First-principles data

With r2SCAN+rVV10, we obtain for YCuMnTe3 (Cmcm) an elastic constant (C44) of 9.0 GPa, an elastic constant (C55) of 16.7 GPa and an elastic constant (C66) of 3.0 GPa. Calculations on Rb2SiP4O13 (P-1, no. 2) with r2SCAN yield an electron effective mass of 0.53 electron masses.